[hybrid DFT (HSE06)] tetragonal Sc₂Cu₂In(101) surface [No. 127], 12.3 Å film: density of states within about 0.2 eV of the Fermi energy = 0.562 states/eV per atom
[hybrid DFT (HSE06)] Pd5Ag [P4/mmm], (101) surface, 10.7 Å film: vacuum work function = 4.85 eV
[GW (G0W0 from PBEsol)] orthorhombic Y₂Se₂Te(100) surface [No. 71], 8.4 Å film: computed smallest direct gap = 2.814 eV
[r²SCAN+rVV10] MgNb2S4 [Pnnm], (001) surface, 6.7 Å film: electron affinity = 4.08 eV
[MACE-MPA-0 (machine-learned potential)] Hf3Co2Zn3 [P-62m]: ΔHf = -0.33 eV/atom
[EV93] monoclinic TaW₂S₆ [No. 8], two-dimensional structure, 2 layers: vacuum work function = 5.31 eV
[MS-B86bl] hexagonal VIr₃(0001) surface [No. 194], 8.6 Å film: vacuum work function = 5.38 eV
[r²SCAN+D3(BJ)] orthorhombic C₃N [No. 65], S-for-N substitution, 25% S: lattice constant a = 4.257 Å, b = 7.363 Å, c-axis length = 6.251 Å, d_avg (doped site to nearest atom) = 1.490 Å, relative change in volume per atom = -2.228 %
[hybrid DFT (HSE06)] rhombohedral Mg₂Zn₃Se₂Te₃ [No. 160]: lattice constant a = 4.297 Å, c-axis length = 52.73 Å, ρ = 4.641 g/cm3, mean nearest-neighbor separation = 2.611 Å, minimum nearest-neighbour distance = 2.574 Å
[EAM (force field)] orthorhombic Co₁₀Ni₃Pt₃ [No. 44]: incompressibility = 185 GPa
[MS-PBEl] cubic Ca₆TiO₈ [No. 225], N-for-O substitution (5-fold site), 12.5% N: net spin magnetisation per cell = 1 μ_B
[hybrid DFT (HSE06)] CoPd, (101̄0)-oriented film, about 9 Å thick ({211} on the underlying cubic axes): net magnetization = 1.15 μB per atom